Q: What does MS-B86bl give for intermetallic IrCo2CuAl4 (No. 166) (remark: doubtful: it includes the strain energy of another functional's geometry)?
A: The formation energy per atom is -0.60 eV per atom.

Task: estimate the PBEsol result for the chromium tantalum niobium boride CrTa4NbB6 (No. 10).
Answer: V/N 11.4 Å³ per atom

Task: estimate the PBEsol result for the calcium copper antimonide CaCu4Sb2 (No. 136).
Answer: formation energy per atom -0.23 eV per atom

Task: estimate the r²SCAN result for pyrite PtN2 (ε_biax = +0.8% in the (001) plane).
Answer: computed electronic band gap 1.51 eV